Calculations on Hf3ZrN2 [Amm2, no. 38] with GGA-PBEsol yield a calculated VBM–CBM gap of 0.00 eV.

With GGA-PBEsol, we obtain for Ba4SnSiO8 [Pm, no. 6] (remark: without LO-TO splitting) a highest optical phonon frequency at Γ of 857 cm-1.

With r²SCAN+D4, we obtain for Na2AgBr3 [Immm, no. 71] a hole effective mass mh* harmonically averaged over directions of 1.332 m0.

With r²SCAN, we obtain for BaAuSi [P63/mmc] a phonon-limited in-plane resistivity ρab at room temperature of 24.32 μΩ·cm, a phonon-limited electrical resistivity ρc at room temperature of 226.0 μΩ·cm, an electron-phonon coupling strength λ of 0.532 and an electron mean free path at room temperature of 4.424 nm.

Calculations on RaSnF6 [R-3, no. 148] (at 3 GPa) with r²SCAN yield a mean atomic volume of 14.5 Å3/atom.

Calculations on thortveitite-type scandium pyrogermanate with MACE-MPA-0+D3(BJ) (machine-learned potential) yield a mean atomic volume of 12.6 Å3/atom.

With vdW-DF2, we obtain for Ga3BNSb3 [Amm2, no. 38] a Debye temperature from elastic wave velocities of 261.2 K.

With LDA (VWN), we obtain for PdNiSn4 [P4/mmm, no. 123] (at 6 GPa) a calculated VBM–CBM gap of 0.00 eV.